Computed values

a 2-atom Cu cluster on bare bixbyite In2O3(111), lowest flat-lying form | r2SCAN+rVV10 | d_min(Cu-Cu) in the cluster: 2.30 angstrom | distance to the nearest surface O atom: 1.92 angstrom | cluster net charge from Bader analysis: 0.29 e | sum of the Hirshfeld spin moments of the cluster atoms: 0.0 μ_B | cluster/support interaction energy with the isolated cluster kept at its adsorbed geometry (positive for attraction): 3.25 eV
HfZrO4 in Pc, N on O's site next to a vacancy of O, polar orthorhombic phase, Hf and Zr in alternate (001) planes, charge 0, spin 1/2, on the O site with 1 Hf and 2 Zr at a mean 2.11 Å and the O site with 2 Hf and 2 Zr at a mean 2.19 Å, about C1 symmetry, nucleus: O with 2 Zr at 2.14 to 2.16 Å and 2 Hf at 2.14 to 2.28 Å, 2.16 Å from the atom with the most spin | DD-PBE0 on HSE06 geometries | isotropic ¹⁷O hyperfine constant A_iso: -14.9 MHz | ¹⁷O axial hyperfine parameter b with A∥ = a + 2b: -2.12 MHz | quadrupolar coupling constant χ of oxygen-17: -1.18 MHz | Voronoi spin population of the atom: 0.015 electrons
β-Si3N4(0001) surface with 6.0 NH2/nm² and 6.0 NH/nm², reaction N-H* + HfBr4 → N-HfBr3* + HBr (first ligand exchange), 1.50 nm² cell | r2SCAN+rVV10 (remark: this method missed its lab check on barriers; a lower path may exist) | saddle-point energy relative to the separated reactants: -0.49 eV | reverse barrier relative to an intermediate state: 0.68 eV
non-crystalline In-Zn oxide of metal composition In:Zn = 1:3, Zn atom (bonded to 3 O; to 4 O without the defect; 2.25 Å from the defect) at an O vacancy holding one H (charge -1; as H on metal; the missing O was bonded to 3 In and 1 Zn; nearest metals In at 1.7 Å, Zn at 2.0 Å, Zn at 2.2 Å, Zn at 2.7 Å and Zn at 3.0 Å) | HSE06 on r2SCAN geometries (remark: such values missed their lab check; a learned potential made the glass; it may ionize in a larger cell; metals trap two of the electrons, and in HSE06 such forms are almost never as stable as charge +1) | C_Q(⁶⁷Zn): 47.1 MHz
zinc oxide (ZnO), P on the O site, charge 0, spin 1/2, about C1 symmetry, nucleus: O with 4 Zn at 1.96 to 1.99 Å, 3.29 Å from the atom with the most spin | r2SCAN on HSE06 geometries | quadrupolar coupling constant χ of oxygen-17: -0.57 MHz | Voronoi spin population of the atom: 0.034 electrons
the gas-phase ion-pair formation e⁻ + As(tBu) → As⁻ + tBu⁺ + e⁻ | CCSD(T)//ωB97X-D3(BJ) (remark: not checked against measurements) | 0 K thermochemical limit for the reaction: 8.10 eV
SO2 on clean Rh(111), coverage 1.01 per nm², intact | r2SCAN+rVV10 | shortest S-Rh bond length between adsorbate and surface: 2.22 angstrom | shortest O-Rh bond length between adsorbate and surface: 2.14 angstrom | largest adsorption-induced change in S-O bond length: 0.091 angstrom
reaction Ru(CO)4(PF3)(g) + e⁻ → Ru(CO)3(PF3)⁻(g) + CO(g) | ωB97M-V//ωB97X-D3(BJ) (remark: not checked against measurements) | 0 K thermochemical limit for the reaction: -0.60 eV
gas-phase reaction HfCp(OiPr)3 → HfCp(OiPr)2 + OiPr | r2SCAN-D4//PBE0-D3(BJ) (remark: not checked against measurements) | enthalpy of bond dissociation at 298 K: 453.1 kJ/mol
the gas-phase dissociative electron attachment e⁻ + Mo(iPrCp)2 → Mo(iPrCp) + iPrCp⁻ | ωB97M-V//ωB97X-D3(BJ) (remark: not checked against measurements) | 0 K thermochemical limit for the reaction: 3.88 eV
individual Pt adatom on the bare Ta-terminated (0001) face of θ-phase TaN | transition-state theory on RPBE with rev-vdW-DF2's prefactor (remark: the same calculation in r2SCAN+rVV10 missed its lab check on barriers) | single-path hopping rate in the most favourable direction at 25 °C: 7300 s⁻¹ | single-path hopping rate in the most favourable direction at 100 °C: 360000 s⁻¹ | single-path hopping rate in the most favourable direction at 250 °C: 3.1e+07 s⁻¹ | single-path hopping rate in the most favourable direction at 400 °C: 3.7e+08 s⁻¹
gaseous SiI, name: iodosilylidyne radical | ωB97M-V//ωB97X-D3(BJ) | adiabatic ionization energy: 7.08 eV
clean (100)-oriented TiN surface, reaction Mo(NtBu)2(NMe2)2 → Mo(NtBu)2(NMe2)* + NMe2* (Mo(NtBu)2(NMe2)2 = bis(tert-butylimido)bis(dimethylamido)molybdenum) at a full inhibitor layer of bis(dimethylamino)dimethylsilane (bound by SiMe2(NMe2)2 → SiC4H12N* + C2H6N*; 1.1 per nm²), less one molecule per cell,, 1.78 nm² cell | rev-vdW-DF2//r2SCAN+rVV10 (remark: not checked against measurements) | reaction energy to the adsorbed products, relative to the separated reactants: -2.69 eV
gas-phase dissociative ionization e⁻ + InMe(SiMe3) → In(SiMe3) + CH3⁺ + 2 e⁻ | CCSD(T)//ωB97X-D3(BJ) (remark: not checked against measurements) | 0 K thermochemical limit for the reaction: 11.19 eV
SiH3SiH2* on Cu(111) | rev-vdW-DF2 | sum of net atomic Bader charges over the adsorbate: 0.07 e | ΔΦ (after minus before adsorption) at one adsorbate per 0.9 nm²: -0.31 eV | wavenumber of the stiffest harmonic adsorbate mode: 2115 cm-1
protolytic elimination of H2 from SiHCl3 + (CH3)2NNH2 to form SiCl3NHN(CH3)2 in the gas phase | transition-state theory with Eckart tunneling on PBE0-D3(BJ)//ωB97X-D3(BJ) (remark: the same calculation in ωB97M-V missed its lab check on rates) | log₁₀ of the rate coefficient in cm³ molecule⁻¹ s⁻¹ at 100 °C in the high-pressure limit: -33.5 | log₁₀ of the rate coefficient in cm³ molecule⁻¹ s⁻¹ at 200 °C in the high-pressure limit: -29.9 | log₁₀ of the rate coefficient in cm³ molecule⁻¹ s⁻¹ at 300 °C in the high-pressure limit: -27.4 | log₁₀ of the rate coefficient in cm³ molecule⁻¹ s⁻¹ at 400 °C in the high-pressure limit: -25.6